triclinic C12H9ClMnN8 (P-1)
functional: r2SCAN+rVV10
shear modulus: 4.8 GPa
Young's modulus: 13.1 GPa
Poisson ratio: 0.35
density: 1.75 g/cm³
hydrostatic bulk modulus: 13.7 GPa
universal anisotropy index: 3.7

C9H9F3N2O3S (P21)
functional: r2SCAN+rVV10
shear modulus: 5.5 GPa
Young's modulus: 14.8 GPa
Poisson ratio: 0.35
density: 1.79 g/cm³
hydrostatic bulk modulus: 15.4 GPa
universal anisotropy index: 2.9